Calculated properties

Q: What does r2SCAN+rVV10 give for a surface Si atom (bonded to 3 Si, and to Si of the adsorbate; 1.5 Å below the adsorbate-free surface's top heavy atom) beside reacted SiH2 (turned into H3OSi (with OH from the slab, on Si)) on Si(100)-2×1 surface saturated with H–Si–Si–OH dimers, all oriented the same way within a row (θ = 0.85 nm⁻²) (remark: the surface is metastable, as it has a lower form; other products may be lower)?
A: The minimum bond distance r_min(Si–Si) is 2.36 angstrom, the maximum Si–Si bond length is 2.41 angstrom and the Si–Si bond distance to the adsorbed species is 2.34 angstrom.